Relaxed structures from a DFT study of the reaction OMe* → O* + CH3* (ligand's decomposition on a metal; following MeOH → OMe* + H) on bare Co(0001)

They can include metastable forms and reference structures, such as a clean host or a free molecule. Learned potentials proposed many of the starting structures, and made any amorphous part.

A slab (CCo64H3O, net moment 115.2 μB), relaxed in r2SCAN+rVV10 with the first 32 atoms held:
69
Lattice="9.8533 0 0 -4.9267 8.5332 0 0 0 22.5" pbc="T T F"
Co 0 1.422 6
Co 2.463 1.422 6
Co 4.927 1.422 6
Co 7.39 1.422 6
Co -1.232 3.556 6
Co 1.232 3.556 6
Co 3.695 3.556 6
Co 6.158 3.556 6
Co -2.463 5.689 6
Co 0 5.689 6
Co 2.463 5.689 6
Co 4.927 5.689 6
Co -3.695 7.822 6
Co -1.232 7.822 6
Co 1.232 7.822 6
Co 3.695 7.822 6
Co 1.232 0.711 8.001
Co 3.695 0.711 8.001
Co 6.158 0.711 8.001
Co 8.622 0.711 8.001
Co 0 2.844 8.001
Co 2.463 2.844 8.001
Co 4.927 2.844 8.001
Co 7.39 2.844 8.001
Co -1.232 4.978 8.001
Co 1.232 4.978 8.001
Co 3.695 4.978 8.001
Co 6.158 4.978 8.001
Co -2.463 7.111 8.001
Co 0 7.111 8.001
Co 2.463 7.111 8.001
Co 4.927 7.111 8.001
Co 0.002 1.421 10.049
Co 7.389 1.422 10.045
Co -1.232 3.556 10.045
Co 3.692 3.555 10.042
Co 4.925 5.691 10.043
Co 2.468 1.415 10.064
Co 4.92 1.417 10.051
Co 1.228 3.569 10.063
Co 6.161 3.554 10.051
Co -2.462 5.697 10.05
Co 0.001 5.695 10.089
Co 2.455 5.693 10.088
Co -3.686 7.821 10.064
Co -1.225 7.818 10.09
Co 1.226 7.818 10.089
Co 3.682 7.818 10.063
Co 1.196 0.731 11.968
Co 8.622 0.695 11.972
Co 6.183 0.761 11.956
Co 7.39 2.844 11.978
Co 0.014 2.852 11.971
Co 2.46 2.854 11.96
Co 4.928 2.854 11.966
Co -1.264 4.931 11.955
Co 3.733 4.956 11.962
Co 6.151 4.971 11.966
Co 4.917 7.108 11.96
Co 3.707 0.76 12.061
Co 1.238 4.987 12.06
Co -2.499 7.075 12.062
Co 0.045 7.085 12.107
Co 2.458 7.101 12.06
O -1.326 7.876 13.222
C 1.382 6.312 13.731
H 1.419 5.272 14.111
H 2.3 6.799 14.116
H 0.535 6.8 14.229

A slab (CCo64H3O, net moment 115.1 μB), relaxed in r2SCAN+rVV10 with the first 32 atoms held:
69
Lattice="9.8533 0 0 -4.9267 8.5332 0 0 0 22.5" pbc="T T F"
Co 0 1.422 6
Co 2.463 1.422 6
Co 4.927 1.422 6
Co 7.39 1.422 6
Co -1.232 3.556 6
Co 1.232 3.556 6
Co 3.695 3.556 6
Co 6.158 3.556 6
Co -2.463 5.689 6
Co 0 5.689 6
Co 2.463 5.689 6
Co 4.927 5.689 6
Co -3.695 7.822 6
Co -1.232 7.822 6
Co 1.232 7.822 6
Co 3.695 7.822 6
Co 1.232 0.711 8.001
Co 3.695 0.711 8.001
Co 6.158 0.711 8.001
Co 8.622 0.711 8.001
Co 0 2.844 8.001
Co 2.463 2.844 8.001
Co 4.927 2.844 8.001
Co 7.39 2.844 8.001
Co -1.232 4.978 8.001
Co 1.232 4.978 8.001
Co 3.695 4.978 8.001
Co 6.158 4.978 8.001
Co -2.463 7.111 8.001
Co 0 7.111 8.001
Co 2.463 7.111 8.001
Co 4.927 7.111 8.001
Co -0.007 1.423 10.044
Co 2.463 1.418 10.05
Co 7.38 1.422 10.049
Co -1.239 3.557 10.045
Co 3.691 3.556 10.042
Co 2.457 5.693 10.043
Co 4.914 1.417 10.065
Co 1.222 3.555 10.052
Co 6.155 3.57 10.062
Co -2.471 5.697 10.09
Co -0.009 5.698 10.05
Co 4.927 5.694 10.088
Co -3.697 7.819 10.089
Co -1.245 7.819 10.089
Co 1.216 7.822 10.065
Co 3.7 7.82 10.061
Co 6.188 0.733 11.97
Co 8.616 0.696 11.97
Co 1.204 0.764 11.954
Co -0.005 2.845 11.977
Co 2.457 2.855 11.967
Co 4.925 2.853 11.961
Co 7.37 2.853 11.972
Co -1.205 4.933 11.955
Co 1.235 4.973 11.966
Co 3.653 4.957 11.962
Co 2.467 7.11 11.959
Co 3.676 0.76 12.062
Co 6.147 4.99 12.061
Co -2.513 7.086 12.108
Co 0.03 7.077 12.06
Co 4.928 7.102 12.059
O -1.145 7.876 13.223
C 6.001 6.314 13.732
H 5.959 5.276 14.118
H 5.08 6.802 14.109
H -3.007 6.803 14.232
